First-principles data

1. hafnium silicate (I41/amd), hydrogen interstitial next to the hydrogen interstitial, charge -1, spin 1/2, about C2 symmetry, nucleus: Si with 4 O at 1.63 to 1.64 Å, 2.22 Å from the atom with the most spin, mean of 2 alike: r²SCAN on HSE06 geometries (remark: this charge is never the stable one) net unpaired spin inside the atomic Voronoi polyhedron 0.004 electrons
2. 4H-SiC (P63mc), As on Si's site next to a vacancy of C, 4H polytype, charge +2, spin 1/2, on the hexagonal site of C and the hexagonal site of Si, about C3v symmetry, nucleus: Si with 4 C at 1.87 to 1.93 Å, 5.33 Å from the atom with the most spin, mean of 6 alike: DD-PBE0 on HSE06 geometries net unpaired spin inside the atomic Voronoi polyhedron 0.002 electrons
3. silicon, arsenic at a substitutional site next to platinum at a substitutional site, charge 0, spin 1/2, about Cs symmetry, nucleus: Pt with 3 Si at 2.31 to 2.33 Å and 1 As at 2.43 Å, part of the defect and with the most spin: r²SCAN on HSE06 geometries net unpaired spin inside the atomic Voronoi polyhedron 0.223 electrons
4. gallium arsenide, gallium vacancy defect, charge 0, spin 3/2, about C3v symmetry, nucleus: As with 3 Ga at 2.46 Å, with the most spin: HSE06 hybrid DFT net unpaired spin inside the atomic Voronoi polyhedron 0.576 electrons, site-projected net spin of s character (PAW sphere) 0.020 electrons, PAW-sphere p spin population of the atom 0.283 electrons
5. gallium phosphide, gallium–phosphorus divacancy, charge -1, spin 1/2, about Cs symmetry, nucleus: Ga with 4 P at 2.36 to 2.38 Å, 3.73 Å from the atom with the most spin, mean of 2 alike: DD-PBE0 on HSE06 geometries (remark: this charge is never the stable one) net unpaired spin inside the atomic Voronoi polyhedron 0.009 electrons
6. alpha-quartz silica (P3221), boron atom occupying a silicon lattice site next to the hydrogen interstitial, charge +1, spin 1/2, about C1 symmetry, nucleus: Si with 4 O at 1.60 to 1.65 Å, 3.39 Å from the atom with the most spin: HSE06 hybrid DFT (remark: HSE06, which gave the structure, may spread the hole too far) net unpaired spin inside the atomic Voronoi polyhedron -0.001 electrons, site-projected net spin of s character (PAW sphere) -0.001 electrons, PAW-sphere p spin population of the atom -0.003 electrons, atomic d spin population ρd (PAW sphere) 0.001 electrons
7. IGZO (P2/m), hafnium atom occupying an indium lattice site next to a zinc vacancy defect, Ga and Zn ordered in rows, charge 0, spin 1/2, on the In site with 6 O at a mean 2.19 Å, about C1 symmetry, nucleus: Hf with 7 O at 2.00 to 2.44 Å, part of the defect, 4.31 Å from the atom with the most spin: r²SCAN on HSE06 geometries (remark: this charge is never the stable one) net unpaired spin inside the atomic Voronoi polyhedron 0.000 electrons
8. β-Si3N4 (P63/m), Ti on Si's site, charge -2, spin 1, about Cs symmetry, nucleus: Si with 4 N at 1.67 to 1.76 Å, 3.32 Å from the atom with the most spin, mean of 2 alike: HSE06 hybrid DFT net unpaired spin inside the atomic Voronoi polyhedron 0.006 electrons, site-projected net spin of s character (PAW sphere) 0.003 electrons, PAW-sphere p spin population of the atom 0.002 electrons, atomic d spin population ρd (PAW sphere) 0.001 electrons
9. germanium, divacancy, at the measured lattice, charge -3, spin 1/2, about C1 symmetry, nucleus: Ge with 3 Ge at 2.49 to 2.53 Å, 4.28 Å from the atom with the most spin: DD-PBE0 on HSE06 geometries (remark: probably depends on the cell's size; sensitive to the k-mesh) net unpaired spin inside the atomic Voronoi polyhedron 0.023 electrons
10. monoclinic hafnium oxide, tungsten atom occupying a hafnium lattice site, charge -1, spin 3/2, about C1 symmetry, nucleus: Hf with 7 O at 2.02 to 2.26 Å, 3.35 Å from the atom with the most spin: DD-PBE0 on HSE06 geometries net unpaired spin inside the atomic Voronoi polyhedron 0.013 electrons
11. rutile tin dioxide (P42/mnm), nitrogen atom occupying an oxygen lattice site, charge +1, spin 1, about Cs symmetry, nucleus: Sn with 6 O at 2.05 to 2.11 Å, 4.96 Å from the atom with the most spin, mean of 2 alike: r²SCAN on HSE06 geometries (remark: this charge is never the stable one) net unpaired spin inside the atomic Voronoi polyhedron 0.000 electrons
12. disilicon dinitride oxide (Cmc21), carbon atom occupying a nitrogen lattice site next to a carbon atom occupying a nitrogen lattice site, charge +1, spin 1/2, about C1 symmetry, nucleus: Si with 1 O at 1.59 Å, 1 N at 1.70 Å and 2 C at 1.82 to 1.84 Å, 1.82 Å from the atom with the most spin: PBEsol on HSE06 geometries (remark: this charge is never the stable one) net unpaired spin inside the atomic Voronoi polyhedron 0.021 electrons
13. zinc-blende Si0.5Ge0.5 (F-43m), phosphorus atom occupying a silicon lattice site next to a silicon vacancy defect, an ordered alloy, charge 0, spin 1/2, about C1 symmetry, nucleus: Ge with 1 P at 2.44 Å and 2 Si at 2.48 to 2.49 Å, 3.48 Å from the atom with the most spin: HSE06 hybrid DFT (remark: the ground state is unsure) net unpaired spin inside the atomic Voronoi polyhedron 0.035 electrons, site-projected net spin of s character (PAW sphere) 0.014 electrons, PAW-sphere p spin population of the atom 0.008 electrons, atomic d spin population ρd (PAW sphere) 0.002 electrons
14. diamond (carbon), nitrogen interstitial, charge 0, spin 1/2, about C2v symmetry, nucleus: C with 4 C at 1.56 to 1.60 Å, 2.54 Å from the atom with the most spin, mean of 2 alike: r²SCAN on HSE06 geometries net unpaired spin inside the atomic Voronoi polyhedron 0.007 electrons
15. rutile TiO2 (P42/mnm), interstitial H, charge 0, spin 1/2, about C1 symmetry, nucleus: Ti with 6 O at 1.90 to 2.01 Å, 3.56 Å from the atom with the most spin: DD-PBE0 on HSE06 geometries net unpaired spin inside the atomic Voronoi polyhedron 0.024 electrons
16. ordered Hf0.5Zr0.5O2 (Pc), silicon atom occupying a hafnium lattice site, polar orthorhombic phase, Hf and Zr in alternate (001) planes, charge -1, spin 1/2, about C1 symmetry, nucleus: Si with 3 O at 1.67 to 1.70 Å, part of the defect and with the most spin: DD-PBE0 on HSE06 geometries net unpaired spin inside the atomic Voronoi polyhedron 0.596 electrons
17. C-type yttrium oxide, oxygen divacancy, charge -1, spin 1/2, about C2 symmetry, nucleus: Y with 4 O at 2.31 to 2.34 Å, with the most spin: PBEsol on HSE06 geometries net unpaired spin inside the atomic Voronoi polyhedron 0.287 electrons
18. wurtzite GaN (P63mc), Si on N's site, charge 0, spin 1/2, about C1 symmetry, nucleus: Si with 4 Ga at 2.22 to 2.31 Å, part of the defect and with the most spin: PBEsol on HSE06 geometries net unpaired spin inside the atomic Voronoi polyhedron 0.357 electrons